When the (10-10) surface of YbCd2 (P63/mmc) (10.2 Å film) is calculated with DFT-r2SCAN, the work function is 3.3 eV. When a slab model of the (100) surface of SrIrNiSb2 (roughly 11 angstroms thick, using the ordered phase's crystallographic axes) is calculated with DFT-r2SCAN, the work function is 4.0 eV. When the (11-20) surface of In3AlP4 (R-3m) (7.6 Å film) is calculated with DFT-HSE06, the work function is 5.2 eV. We ran DFT-r2SCAN on a (010)-oriented surface of WAlO4 (P21/c) (9.0 Å thin film) and found that its work function is 4.8 eV. We ran DFT-r2SCAN on a (11-20)-oriented surface of Au2Cu3InSn6 (R-3) (11.2 Å thin film) and found that its work function is 4.3 eV. We ran HISS on the (10-10) surface of BaRh2Sn (P63/mmc) (11.8 Å film) and found that its work function is 3.1 eV. When a (110)-oriented surface of ZrNbRu2 (Fm-3m) (9.0 Å thin film) is calculated with DFT-PBEsol, the work function is 4.3 eV. When the (101) surface of IrNiSn4 (P4/mmm) (7.2 Å film) is calculated with DFT-r2SCAN, the work function is 4.3 eV. When a (001)-oriented surface of NbIr (Pmma) (4.8 Å thin film) is calculated with DFT-PBEsol, the work function is 4.4 eV. We ran DFT-r2SCAN on a (010)-oriented surface of W2GeSi3 (Immm) (4.0 Å thin film) and found that its work function is 4.6 eV. We ran DFT-r2SCAN on a slab model of the (11-20) surface of SrCaRhGa (thickness ≈ 11 Å, indices referred to the ordered cell, In substituted for the outermost Ga) and found that its work function is 3.2 eV. When a (110)-oriented surface of MnPdGa2 (P4/mmm) (3.9 Å thin film) is calculated with DFT (LDA), the work function is 4.7 eV. We ran SOGGA on a (11-20)-oriented surface of ScAu2AgGa2 (P-3m1) (8.9 Å thin film) and found that its work function is 4.4 eV. We ran DFT-r2SCAN on a (010)-oriented surface of Co2Hf3Ge4 (C2/m) (4.0 Å thin film) and found that its work function is 4.5 eV. When the (001) surface of SrLaCo (Cmcm) (3.9 Å film) is calculated with DFT-r2SCAN, the work function is 2.3 eV. When a (110)-oriented surface of MnCo2Al (Fm-3m) (9.9 Å thin film) is calculated with DFT (LDA), the work function is 5.0 eV.